Simulation summary

Crystal & Space group & Case & Functional & Remark & Result & lab value \\
\hline
L12 AlCu$_3$ & - & - & PBE & doubtful & DOS within ~0.4 eV of E$_F$ 0.304 states/eV per atom & - \\
quartz-type GeO$_2$(0001) surface & - & 5.8 Å thick & LDA & - & computed minimum vertical band gap 1.998 eV & bulk GeO2 (hexagonal, quartz type, P3121): band gap = 6.6 eV \\
TiVRuC & P$\bar{3}$m1, No. 164 & - & PET-OMAD-S (machine-learned potential) & - & formation energy from the elements -0.52 eV atom⁻¹ & - \\
PtCuAl$_4$ & P4/mmm, No. 123 & Cu-site Cd, on 1 of 4 sublattice sites & PBEsol & - & lattice parameter a 4.168 Å; c lattice constant 5.856 Å; average distance from the dopant site to its 8 nearest neighbors 2.703 Å; relative variation of the volume per atom 3.129 % & - \\